* amorphous indium gallium zinc oxide with an atomic ratio of In:Ga:Zn = 2:1:3, Zn atom (neighbours O at 1.90, 2.01, 2.01 and 2.07 Å; nearest metal Zn at 2.96 Å; 4.96 Å from the defect) at an O vacancy (charge +1; the missing O was bonded to 2 In and 2 Zn; nearest metals Zn at 2.0 Å, In at 2.1 Å, In at 2.4 Å, Zn at 2.8 Å and In at 3.4 Å): r²SCAN (remark: a learned potential made the glass; it may ionize in a larger cell; this form is never the stable one in HSE06) net s spin on the atom (in its PAW sphere) 0.005 electrons, net p spin on the atom (in its PAW sphere) 0.004 electrons, net d spin on the atom (in its PAW sphere) 0.000 electrons
* model SiOCH: methylated a-SiO$_2$, 2.8 Si-CH$_3$ nm⁻², 1.4 OH nm⁻², reaction [C4H10O3P]* + Ru(chd)(CO)3 → [C4H10O3P]Ru(chd)(CO)2* + CO (Ru(chd)(CO)3 = tricarbonyl(1,3-cyclohexadiene)ruthenium) at a full inhibitor layer of butylphosphonic acid (bound by BuPO3H2 + OH* → PC4H10O3* + H2O; 0.7 per nm²), 10 Pa gas pressure, 1.45 nm² cell: transition-state theory on HSE06-D3(BJ)//r²SCAN+rVV10 (remark: not checked against measurements; an unconfirmed saddle; one patch of a glass that a learned potential made; the slab may have a lower form; with estimated vibrations) log10 of the net rate per site in s⁻¹, ignoring competing reactions (150 °C) -25.3, log10 of the net rate per site in s⁻¹, ignoring competing reactions (250 °C) -20.9, log10 of the net rate per site in s⁻¹, ignoring competing reactions (350 °C) -18.0
* a single Ag adatom on monolayer WSe2, unreacted with the surface: HSE06+D3(BJ)//r²SCAN+rVV10 (remark: the same calculation in r2SCAN+rVV10 missed its lab check) binding energy against the free atom (positive if bound) 0.76 eV
* monoclinic hafnium oxide, Pd interstitial, using elemental reference phases for the atomic chemical potentials: rev-vdW-DF2 with HSE06 band edges (remark: a lower state may be missing; not checked against measurements) formation energy with Fermi level in mid gap 4.03 eV, most stable charge with Fermi level in mid gap 2 e
* silicon dangling bond with three oxygen back bonds near the interface between SiO$_2$ and the polar surfaces of 4H-SiC, 4.6 Å into the amorphous SiO2 from interface 1, the Si face, (0001), of 4H-SiC against SiO2, total charge 0, reaction: Si-H + HF → Si-F + H2: HISS (remark: one path at one site in one model; not checked against measurements) forward barrier 1.81 eV, reverse barrier 2.85 eV, reaction energy (final less initial state) -1.04 eV
* the gas-phase dissociative ionization e⁻ + MoCl(CO)3 → MoCl(CO)2⁺ + CO + 2 e⁻: r²SCAN-D4//ωB97X-D3(BJ) (remark: not checked against measurements; a ground state's spin is unsure) thermochemical threshold energy at 0 K 10.06 eV
* gas-phase reaction S(NEtMe)2 → S(NEtMe) + NEtMe: a collision-limit estimate on CCSD(T)//PBE0-D3(BJ) (remark: not checked against measurements) log10 of an upper bound on the high-pressure rate constant in s⁻¹ (200 °C) -1.5, log10 of an upper bound on the high-pressure rate constant in s⁻¹ (300 °C) 2.4, log10 of an upper bound on the high-pressure rate constant in s⁻¹ (400 °C) 5.1
* step in which adsorbed CH$_3$N(CH$_3$)CH$_2$CN(CH$_3$)CH$_3$ and adsorbed O react to give adsorbed CH$_3$N(CH$_2$)CH$_2$CN(CH$_3$)CH$_3$ and adsorbed OH on Ni(111): optB88-vdW//rev-vdW-DF2 (remark: the same calculation in rev-vdW-DF2 missed its lab check; close to its periodic image, so may depend on the cell's size) activation barrier from the separately adsorbed reactants 1.46 eV
* elementary step Mo(NH$_2$)(CO)* → Mo(CO)* + NH$_2$* on the Mo/N termination of β-Mo$_2$N(001): RPBE//rev-vdW-DF2 activation barrier from the adsorbed reactant 1.11 eV
* gas-phase reaction AlBr3(NH3) → AlBr3 + NH3: a collision-limit estimate on ωB97M(2)//PBE0-D3(BJ) (remark: not checked against measurements) log10 of an upper bound on the high-pressure rate constant in s⁻¹ (200 °C) 0.7, log10 of an upper bound on the high-pressure rate constant in s⁻¹ (300 °C) 3.5, log10 of an upper bound on the high-pressure rate constant in s⁻¹ (400 °C) 5.6
* gaseous SnBr3⁺, singlet, cation of: tin tribromide: ωB97X-D3(BJ) harmonic wavenumber (mode 1 of 6 in ascending order) 70 cm-1, harmonic wavenumber (mode 2 of 6 in ascending order) 72 cm-1, harmonic wavenumber (mode 3 of 6 in ascending order) 86 cm-1, harmonic wavenumber (mode 4 of 6 in ascending order) 252 cm-1, harmonic wavenumber (mode 5 of 6 in ascending order) 347 cm-1, harmonic wavenumber (mode 6 of 6 in ascending order) 348 cm-1
* gas-phase ligand exchange AlH(CH3)2 + AlH3 → AlH2(CH3) + AlH2(CH3): ωB97M-V//ωB97X-D3(BJ) (remark: not checked against measurements; no saddle was found, and the real rate may be far lower; the pair may be trapped as a complex) log10 of an upper bound on the reaction probability per collision (100 °C, high-pressure limit) -0.1, log10 of an upper bound on the reaction probability per collision (200 °C, high-pressure limit) -0.1, log10 of an upper bound on the reaction probability per collision (300 °C, high-pressure limit) -0.1, log10 of an upper bound on the reaction probability per collision (400 °C, high-pressure limit) -0.1
* Rh_5 on clean RuAl(110), non-reacted adsorption configuration: GGA-PBEsol (remark: the same calculation in r2SCAN+rVV10 missed its lab check; a larger cell may hold a lower, longer shape) energy of the heaped or upright form less the flat-lying form 1.26 eV
* alumina (Al$_2$O$_3$) in R$\bar{3}$c, corundum structure, uniaxial strain perpendicular to (10$\bar{1}$0), in-plane lattice parameters fixed: r²SCAN true tensile stress (at 1.2% tensile strain) 5.78 GPa, true tensile stress (at 3% tensile strain) 13.7 GPa, true tensile stress (at 6% tensile strain) 24.8 GPa, true tensile stress (at 9% tensile strain) 33.4 GPa, true tensile stress (at 12% tensile strain) 38.0 GPa, true tensile stress (at 13.4% tensile strain) 38.5 GPa
* few-layer MoSe$_2$ (N = 6, stacking order AbA BcB AbA BcB AbA BcB), anion positions in capital letters, lowest atomic plane first: LDA (remark: not checked against measurements) mean electrostatic potential at layer 2's atoms minus layer 1's (from the bottom) -50.3 mV, mean electrostatic potential at layer 3's atoms minus layer 2's (from the bottom) 61.4 mV, mean electrostatic potential at layer 4's atoms minus layer 3's (from the bottom) -61.7 mV, mean electrostatic potential at layer 5's atoms minus layer 4's (from the bottom) 62.0 mV, mean electrostatic potential at layer 6's atoms minus layer 5's (from the bottom) -78.6 mV
* gaseous GeH2(OH2)⁺, doublet, cation of: aquadihydridogermanium: ωB97X-D3(BJ) Hirshfeld charge on the Ge atom 0.56 e, Hirshfeld charge on each lone H on the central Ge 0.01 e, Hirshfeld charge on the aqua ligand 0.42 e, Hirshfeld spin population on the Ge atom 0.78, Hirshfeld spin population on each lone H on the central Ge 0.09, Hirshfeld spin population on the aqua ligand 0.05
* Si-Ge bond oxidation in an aqueous medium with H$_2$O$_2$ as the oxidizing agent (SiGe represented by a SiF$_3$-GeH$_3$ cluster), explicit solvation by 3 extra waters, 1 molar etchant, oxidation in more than one elementary step: ωB97M-V/SMD//B3LYP-D4 (remark: this method missed its lab check) electronic energy of the reactant complex relative to the separated reactants -23.1 kJ/mol, electronic energy of the first transition state relative to the separated reactants (Si-O forms and H transfer) -12.7 kJ/mol, electronic energy of the intermediate relative to the separated reactants (adduct) -24.4 kJ/mol, electronic energy of the second transition state relative to the separated reactants (Ge-O forms, Si-Ge breaks, O-O breaks and H transfer) 6.9 kJ/mol, electronic energy of the product complex relative to the separated reactants -511.9 kJ/mol
* Si$_{30}$C$_{10}$O$_{55}$H$_{30}$ supercell representing OSG (SiCOH) with 1 terminal methyl per 3 Si, one HF molecule, most stable site in a single supercell, center 2.27 Å from the nearest unperturbed host atom, shortest guest–host distance d(H–O) = 1.67 Å, static: r²SCAN+rVV10 (remark: the glass is a bond-switching model) Bader charge of the molecule -0.04 e, bond length in the molecule 0.956 Å, largest displacement of an atom of the glass 0.23 Å, strain energy of the glass 0.06 eV
* pristine ruthenium (0001) substrate, N atom (bonded to H and 2 C, and to Ru of the surface) of intact adsorbed HNMe2, surface coverage 0.99 nm⁻²: r²SCAN on r²SCAN+rVV10 geometries Bader charge of N (ground state) -1.12 e, Bader charge of N (with the core hole, counting its charge) -1.21 e, adsorbate's gain of Bader electrons with the core hole (which overstates the charge transfer) 0.46
* bond-breaking step that turns adsorbed CH$_3$CH$_2$CH$_3$ into adsorbed CH$_3$CHCH$_3$ plus hydrogen adatom on Ni/Si-terminated NiSi(111): harmonic transition-state theory on r²SCAN+rVV10//rev-vdW-DF2 (remark: the same calculation in rev-vdW-DF2 missed its lab check on barriers) log10 of the forward rate constant in s⁻¹ (200 °C) 2.5, log10 of the forward rate constant in s⁻¹ (300 °C) 4.1, log10 of the forward rate constant in s⁻¹ (400 °C) 5.3, log10 of the backward rate constant in s⁻¹ (300 °C, per site at unit coverages) -4.6, log10 of the reaction probability per collision from the gas (300 °C) -8.0
* the reaction SiHCl* → SiH* + Cl* on Si-terminated C54-TiSi2(111): harmonic transition-state theory on RPBE//rev-vdW-DF2 (remark: no saddle, as the path falls straight to the products) log10 of the forward rate constant in s⁻¹ (200 °C) 3.8, log10 of the forward rate constant in s⁻¹ (300 °C) 5.3, log10 of the forward rate constant in s⁻¹ (400 °C) 6.3, log10 of the backward rate constant in s⁻¹ (300 °C, per site at unit coverages) 8.4
* Si0.5Ge0.5(100)-(2×1), with one H on each dimer atom, BCl3 adsorbed, 1.22 nm² cell: optB88-vdW//r²SCAN+rVV10 (remark: not checked against measurements; one random arrangement of the alloy) molecular adsorption energy (negative if bound) -0.38 eV
* cyclo[CH(SiCl3)CHCHCHCH] adsorbed on Ni-terminated δ-Ni2Si(100) (axes b < a < c): RPBE//rev-vdW-DF2 (remark: the same calculation in rev-vdW-DF2 missed its lab check) adsorption energy (negative if bound) -0.82 eV, formation energy (against HCl(g), SiH4(g), CH4(g) and H2(g)) 3.69 eV
* 4H-silicon carbide in P6$_3$mc, Mg-H pair ($\mathrm{Mg_{Si}}$–$\mathrm{H_{i}}$), 4H polytype, charge 0, spin 1/2, on the quasi-cubic site of Si, about C1 symmetry, nucleus: Mg with 1 H at 1.75 Å and 5 C at 2.00 to 2.60 Å, part of the defect, 2.07 Å from the atom with the most spin: r²SCAN on HSE06 geometries net spin on the atom (in its Voronoi cell) 0.046 electrons
* Ruddlesden-Popper Ca3Hf2O7, (001) film at +2% biaxial strain, space group Cmc21, the ideal Ruddlesden-Popper cell's axes a ≤ b: GGA-PBEsol (remark: not checked against measurements) lattice constant a 4.082 Å, lattice constant b 4.082 Å, lattice constant c 19.406 Å, volume per formula unit 161.67 Å³, mean bond angle at the anions that join octahedra 148.3 degrees
* h-BN in P63/mmc, interstitial Li: DD-RSH-CAM (remark: a lower state may be missing; this method missed its lab check) transition level above valence band (+1/0) 6.04 eV, transition level below conduction band (+1/0) 0.69 eV
* otherwise hydrogen-saturated 2×1 silicon (001) surface, band of the antisymmetric As-H stretch of AsH2 bonded to Ge (one mode per cell) at the reacting site after the step AsH3(g) → AsH2* + H* (at the two atoms of one dimer (bare Ge and bare Ge)), 2.4 nm² per periodic cell: GGA-PBEsol (remark: the product may have lower forms) mean length of the stretching bonds 1.534 Å
* the gas-phase dissociative electron attachment e⁻ + SnMe3Et → SnMe2Et⁻ + CH3: B2GP-PLYP-D3(BJ)//ωB97X-D3(BJ) (remark: not checked against measurements) thermochemical threshold energy at 0 K 1.34 eV
* H-passivated 4H-SiC(0001), neutral Al atom on Si's site, in-plane supercell area 0.98 nm²: HSE06-D3(BJ)//r²SCAN+rVV10 (remark: r2SCAN+rVV10 missed its lab check) segregation energy from the fifth atomic layer to the top atomic layer (negative if favourable) 0.40 eV, segregation energy from the fifth atomic layer to the third atomic layer (negative if favourable) 0.02 eV, segregation energy from the fifth atomic layer to the top atomic layer, with that site's H gone to the gas as ½ H2 (negative if favourable) -1.12 eV
* Al$_5$W in P6$_3$22, vacancy on the Al sublattice, 2-fold Wyckoff position with symmetry 3.2, lowest-energy form of this kind found: RPBE + dilute-defect thermodynamics with r²SCAN vibrations (remark: the same calculation in r2SCAN missed its lab check on diffusion in compounds) log10 of the equilibrium concentration per lattice site at 400 °C (stoichiometric crystal) -10.8, log10 of the equilibrium concentration per lattice site at 400 °C (0.2 at.% excess Al) -11.9, log10 of the equilibrium concentration per lattice site at 400 °C (0.2 at.% excess W) -9.3
* a 2-atom Ni cluster on graphene, lowest form found, unreacted with the surface: rev-vdW-DF2 (remark: the same calculation in r2SCAN+rVV10 missed its lab check) binding energy per atom against isolated adatoms (positive if bound) 0.44 eV, energy to detach one atom as an isolated adatom 0.89 eV, energy per atom relative to the bulk metal 2.88 eV
* bond-breaking step that turns adsorbed CH$_3$CH(CH$_3$)NCH$_2$ into adsorbed CH$_3$CH(CH$_3$)NCH plus hydrogen adatom on Al/Co-terminated CoAl(110): harmonic transition-state theory on r²SCAN+rVV10//rev-vdW-DF2 (remark: the same calculation in rev-vdW-DF2 missed its lab check on barriers; the slab's lower magnetic state isn't used) log10 of the backward rate constant in s⁻¹ (300 °C, per site at unit coverages) 6.9, log10 of the reaction probability per collision from the gas (300 °C) 0.0